DFT results

Within rSCAN, a 2D sheet of S2Se2VW (on the lattice of NbWS2Se2) is found to have a density of states within about 0.2 eV of the Fermi level of 0.517 states/eV per atom.

Within GGA-PBE, MgZnO2 in R-3m (+2.25% biaxial strain in the (0001) plane, other dimensions held) is found to have a hole mass (harmonic mean over directions) of 1.215 m_e, an energy relative to the unstrained cell of 11.04 meV/atom and a mean in-plane stress, positive in tension of 7.893 GPa.